At the r2SCAN level, the mercury chromium selenide HgCr5Se8 (C2/m, monoclinic) shows a V/N of 21.5 Å3/atom.

At the r²SCAN+rVV10 level, the cesium potassium bismuth phosphide Cs4K2BiP (P-6m2, hexagonal) shows a formation energy per atom of -0.43 eV/atom.